{"formula": "zincblende ZnS(110) surface with one H2S adsorbed per surface Zn atom and 1/3 of the molecules dissociated to SH + H", "case": "band of the torsion of SH2 bonded to Zn (one mode per cell) at the reacting site before the step S-H* + HfCl4 → S-HfCl3* + HCl, in-plane cell area of 1.2 nm²", "xc": "PBEsol", "harmonic vibrational frequency [cm-1]": 372}
{"formula": "amorphous oxide with a metal composition of In:Ga:Zn = 1:4:1", "case": "H atom (of a hydroxyl; nearest O at 0.963 and 2.13 Å; its O has Ga at 2.03 Å (which has 5 O), In at 2.22 Å (6 O), In at 2.23 Å (5 O)) at interstitial H (charge +1; as a hydroxyl; nearest metals Zn at 2.4 Å, Ga at 2.5 Å, Ga at 2.5 Å, In at 2.7 Å and In at 2.8 Å)", "xc": "HSE06 on r2SCAN geometries", "remark": "such values missed their lab check, which had only other elements; a learned potential made the glass", "electric quadrupole coupling constant C_Q of the ²H nucleus [MHz]": 0.306, "asymmetry ηQ of the quadrupole coupling tensor": 0.03}